Crystal  Space group  System  Method  Remark  Result  lab value
RbAu(SeO4)2  C2/m, #12  positive charge carriers (holes)  HSE06 with spin–orbit coupling  The holes are so heavy that they may hop rather than move in bands, which the calculation assumes  absolute Seebeck coefficient S(T = 900 K) at doping level N = 1e+18 cm⁻³ 807 uV/K; absolute Seebeck coefficient S(T = 900 K) at doping level N = 1e+19 cm⁻³ 609 uV/K; absolute Seebeck coefficient S(T = 900 K) at doping level N = 1e+20 cm⁻³ 410 uV/K; absolute Seebeck coefficient S(T = 900 K) at doping level N = 1e+21 cm⁻³ 207 uV/K  -
Cs2PtH6  Fm-3m, #225  -  r²SCAN  -  high-frequency relative permittivity 2.64; ionic dielectric constant 2.72; n 1.62; Δn 0.000; normal-incidence reflectance below the band gap 0.057; electronic dipole polarizability 15.2 Å³ per formula unit  -
FeB-type HfSi  -  positive charge carriers (holes)  HSE06 with spin–orbit coupling  -  absolute Seebeck coefficient S(T = 300 K) at doping level N = 1e+18 cm⁻³ -21 uV/K; absolute Seebeck coefficient S(T = 300 K) at doping level N = 1e+19 cm⁻³ -21 uV/K; absolute Seebeck coefficient S(T = 300 K) at doping level N = 1e+20 cm⁻³ -19 uV/K; absolute Seebeck coefficient S(T = 300 K) at doping level N = 1e+21 cm⁻³ 14 uV/K  -
Mg2CoTa2O8  C2/c, #15  -  r2SCAN+U  without LO-TO splitting  maximum zone-center phonon frequency (no LO-TO splitting) 863 cm^-1  -
gadolinium aluminum garnet (Gd3Al5O12)  -  O 1s core level, reference: IrO2, in space group 136  r²SCAN  -  binding energy EB (E_VBM = 0) 528.05 eV; core-level shift -1.95 eV; initial-state contribution to the core-level shift -4.14 eV; final-state contribution to the CLS 2.19 eV  -
Cu2MnSiTe4  I-42m, #121  -  r2SCAN+rVV10  -  Te c-axis RMS displacement at 298 K 0.108 Å; u_rms,⊥c(Te, 298 K) 0.109 Å  -
Nb3Bi  Pm-3n  -  PBEsol with spin–orbit coupling  -  EPC constant λ 0.40; Σλ_ν/λ for the three lowest phonon branches (ν = 1–3) 12 %; Tc 0.34 K; superconducting critical temperature Tc (anisotropic calculation) 0.30 K; Tc^McMillan 0.40 K; superconducting transition temperature from the Allen–Dynes formula 0.40 K  superconducting temperature 4.5 K (A15 (Cr3Si type))
AgTaO3  R3c  electrons  HSE06 with spin–orbit coupling  -  absolute Seebeck coefficient S(T = 600 K) at doping level N = 1e+18 cm⁻³ -691 uV/K; absolute Seebeck coefficient S(T = 600 K) at doping level N = 1e+19 cm⁻³ -493 uV/K; absolute Seebeck coefficient S(T = 600 K) at doping level N = 1e+20 cm⁻³ -298 uV/K; absolute Seebeck coefficient S(T = 600 K) at doping level N = 1e+21 cm⁻³ -118 uV/K  -